Relaxed structures from a DFT study of the reaction CH2CCHC* → CH2C* + CHC* on Ir(111) precovered with 3.9 C per nm²

They can include metastable forms and reference structures, such as a clean host or a free molecule. Learned potentials proposed many of the starting structures, and made any amorphous part.

A slab (C4Ir96), relaxed in rev-vdW-DF2 with the first 64 atoms held:
100
Lattice="10.9144 0 0 -5.4572 9.4522 0 0 0 27.5" pbc="T T F"
Ir 1.364 0.788 6
Ir 4.093 0.788 6
Ir 6.822 0.788 6
Ir 9.55 0.788 6
Ir 0 3.151 6
Ir 2.729 3.151 6
Ir 5.457 3.151 6
Ir 8.186 3.151 6
Ir -1.364 5.514 6
Ir 1.364 5.514 6
Ir 4.093 5.514 6
Ir 6.822 5.514 6
Ir -2.729 7.877 6
Ir 0 7.877 6
Ir 2.729 7.877 6
Ir 5.457 7.877 6
Ir 0 0 8.228
Ir 2.729 0 8.228
Ir 5.457 0 8.228
Ir 8.186 0 8.228
Ir -1.364 2.363 8.228
Ir 1.364 2.363 8.228
Ir 4.093 2.363 8.228
Ir 6.822 2.363 8.228
Ir -2.729 4.726 8.228
Ir 0 4.726 8.228
Ir 2.729 4.726 8.228
Ir 5.457 4.726 8.228
Ir -4.093 7.089 8.228
Ir -1.364 7.089 8.228
Ir 1.364 7.089 8.228
Ir 4.093 7.089 8.228
Ir 0 1.575 10.456
Ir 2.729 1.575 10.456
Ir 5.457 1.575 10.456
Ir 8.186 1.575 10.456
Ir -1.364 3.938 10.456
Ir 1.364 3.938 10.456
Ir 4.093 3.938 10.456
Ir 6.822 3.938 10.456
Ir -2.729 6.301 10.456
Ir 0 6.301 10.456
Ir 2.729 6.301 10.456
Ir 5.457 6.301 10.456
Ir -4.093 8.665 10.456
Ir -1.364 8.665 10.456
Ir 1.364 8.665 10.456
Ir 4.093 8.665 10.456
Ir 1.364 0.788 12.684
Ir 4.093 0.788 12.684
Ir 6.822 0.788 12.684
Ir 9.55 0.788 12.684
Ir 0 3.151 12.684
Ir 2.729 3.151 12.684
Ir 5.457 3.151 12.684
Ir 8.186 3.151 12.684
Ir -1.364 5.514 12.684
Ir 1.364 5.514 12.684
Ir 4.093 5.514 12.684
Ir 6.822 5.514 12.684
Ir -2.729 7.877 12.684
Ir 0 7.877 12.684
Ir 2.729 7.877 12.684
Ir 5.457 7.877 12.684
Ir 0.001 0.009 14.885
Ir 2.743 0.013 14.895
Ir -1.356 2.37 14.883
Ir 1.364 2.367 14.918
Ir 4.091 2.364 14.871
Ir 6.822 2.367 14.911
Ir -2.707 4.714 14.909
Ir 0.004 4.724 14.892
Ir 2.725 4.725 14.918
Ir 5.453 4.707 14.895
Ir -4.088 7.087 14.893
Ir -1.343 7.077 14.909
Ir 1.363 7.078 14.883
Ir 4.086 7.084 14.885
Ir 2.739 9.447 14.912
Ir -0.003 9.45 14.911
Ir 8.136 1.529 17.147
Ir 1.406 3.915 17.137
Ir 6.828 3.979 17.07
Ir -2.75 6.314 17.073
Ir 5.488 6.29 17.087
Ir -4.068 8.644 17.087
Ir -1.397 8.639 17.07
Ir 4.163 8.624 17.057
Ir 1.379 8.732 17.147
Ir 0.06 1.482 17.161
Ir 2.693 1.527 17.172
Ir 5.505 1.548 17.161
Ir 4.118 3.994 17.172
Ir 2.84 6.297 17.161
Ir -1.417 3.935 17.251
Ir -0.023 6.349 17.251
C 9.552 2.192 18.247
C 4.103 2.357 18.226
C 1.514 7.174 18.247
C 0.098 4.67 18.278
